Computed values

Within r2SCAN, Mg substituting for In near the a-Al2O3/a-In3GaZn2O8 interface (within non-crystalline In3GaZn2O8, 2.4 Å from interface no. 1) (remark: one site in one model; the glass itself may hold the carrier; includes a wider rearrangement of the stack; the same calculation in HSE06 missed its lab check) is found to have an E(+1/-1) − EV, with EV of amorphous In3GaZn2O8 of 0.37 eV.
near-interface oxygen vacancy in a-HfO2/a-In3GaZn2O8 (1.7 Å from interface 1 in a-In3GaZn2O8, coordinated by 1 Ga, 2 In and 1 Zn) was studied in HISS (remark: one site in one model; a metastable level in HSE06; the glass itself may hold the carrier; a nearby site is lower; a lower state of another sort isn't counted; a lower structure may be missing; the same calculation in HSE06 missed its lab check), where its E(+2/+1) − EV, with EV of amorphous In3GaZn2O8 equals 2.79 eV.